HSE06+rVV10 on r2SCAN+rVV10 geometries gives one Cr atom on free-standing monolayer 1H-WSe2 with two Se vacancies, one in each face and as close as they can be (remark: not checked against measurements; the top is a crossing of two electronic states; assumes that the spin changes freely) a trans-sheet penetration energy barrier measured from the as-landed position of 3.18 eV.
r2SCAN+rVV10 predicts that isolated Mo atom on defective free-standing ML 1H-WS2 (one V_S, upper S sublayer) (remark: not checked against measurements; from below, a trap on the path costs more to leave; assumes that the spin changes freely) has a top-to-bottom penetration barrier (Eb) from the as-landed adsorbed state of 4.87 eV and a permeation barrier through the sheet from the lower side, relative to the adsorption site where the atom lands of 2.46 eV.
rev-vdW-DF2 on r2SCAN+rVV10 geometries gives Al single atom on free-standing 1H-phase MoS2 monolayer with one Nb dopant occupying one Mo site (remark: not checked against measurements) a trans-sheet penetration energy barrier measured from the as-landed position of 5.19 eV.
rev-vdW-DF2 on r2SCAN+rVV10 geometries gives one Fe atom on unsupported monolayer h-BN with a di-vacancy defect (remark: not checked against measurements; leaving the opening costs more) a trans-sheet penetration energy barrier measured from the as-landed position of 0.22 eV.